According to r2SCAN, ScCa2S3 [P-3m1] has an occupation n_3d per Sc atom of 1.8, an occupation n_3p per S atom of 5.2 and an occupied S 3p band center relative to the Fermi level of -4.73 eV.
At the r2SCAN level, lithium tantalate (LiTaO3) [C2/m] shows a hole effective mass m_h* at 3° to the [10−1] axis of 5.2 m₀, a m_h* along b of 9.4 m₀ and a hole effective mass m_h* at 20° to the [101] axis of 28 m₀.
According to r²SCAN+rVV10, In6CuSb2 [P-62m] (remark: elastically unstable) has a theoretical density of 7.33 g/cm³.
At the r2SCAN level, Mo2ScAgO8 [P-3m1] shows a m_n* parallel to the (001) plane of 1.5 m₀ and an electron m* (∥ c) of 26 m₀.
According to r2SCAN, CrInLa3S7 [P1] has an E_form of -1.89 eV/atom.
At the r2SCAN level, ZrPd3Au4 [Immm] shows an optical reflectivity R at 450 nm of 61 %, an optical reflectivity R at 550 nm of 65 %, an optical reflectivity R at 633 nm of 59 % and an optical reflectivity R at 650 nm of 58 %.
According to r²SCAN+rVV10, AcSCl [P2_1/c] has a single-crystal elastic constant C44 of 18.6 GPa, a single-crystal elastic constant C55 of 12.8 GPa, a single-crystal elastic constant C66 of 21.3 GPa, a single-crystal elastic constant C15 of 5.3 GPa, a single-crystal elastic constant C25 of -0.2 GPa and a single-crystal elastic constant C35 of -1.3 GPa.
At the r²SCAN+rVV10 level, C10H9NO6Zn [P-1] shows a single-crystal elastic constant C44 of 20.2 GPa, a single-crystal elastic constant C55 of 14.0 GPa, a single-crystal elastic constant C66 of 10.3 GPa, a single-crystal elastic constant C14 of 4.9 GPa, a single-crystal elastic constant C15 of 0.0 GPa and a single-crystal elastic constant C16 of -13.8 GPa.
At the r²SCAN+rVV10 shifted to the HSE06 gap level, GaBeTlCl4 [P2_1/m] shows an absorption threshold for vertical transitions at α = 1 μm⁻¹ of 4.09 eV, a computed energy difference ΔE (absorption onset minus band gap) of 0.18 eV, an absorption threshold for vertical transitions at α = 10 μm⁻¹ of 4.71 eV, an absorption coefficient at 589 nm from direct transitions of 0.00 per μm and a maximum theoretical PV efficiency for a 0.5-micrometer-thick absorber (direct absorption only) of 0.0 %.
According to r2SCAN, In3Mg2La2 [Cmcm] has an unscreened plasma frequency of 2.30 eV, a root-mean-square Fermi velocity of 4.17 ×10⁵ m/s, a bulk resistivity × electron mean free path of 40.9 ×10⁻¹⁶ Ω m², a minimum unscreened plasma frequency of 1.63 eV, a maximum plasma frequency of 3.15 eV and a resistivity scaling figure of merit ρλ for the best axis of 21.9 ×10⁻¹⁶ Ω m².
At the r2SCAN level, Mg3RhPd [Cmcm] shows a V/N of 16.4 Å3/atom.
At the r²SCAN+rVV10 level, Sn3Sb8 [R-3m] shows a mean Sn Bader volume of 26.4 Å3 and a mean Sb Bader volume of 30.9 Å3.
At the r²SCAN+U+rVV10 level, manganese(III) chloride (MnCl3) [C2/c] shows a minimum Mn–Cl interatomic distance of 2.27 Å.
At the r2SCAN level, Al2Zr3O [P4_132] (remark: metallic, and in good metals electrons carry most of the heat) shows a B/G of 1.57, a longitudinal speed of sound of 6.83 km/s, a transverse elastic wave velocity v_t of 4.01 km/s, a Debye sound velocity v_D of 4.45 km/s, a Debye characteristic temperature of 518 K and a minimal lattice thermal conductivity (k_min) of 1.3 W/(m K).
According to r2SCAN, HfZrZn2 [P4/mmm] has an average net Bader charge per Hf atom of 1.04 e, an average net Bader charge per Zr atom of 1.11 e and an average net Bader charge per Zn atom of -1.08 e.
At the r2SCAN level, Au4YSb [F-43m] shows a spectral position of the reflectivity minimum of 690 nm and a reflectance R(λ_dip) of 55 %.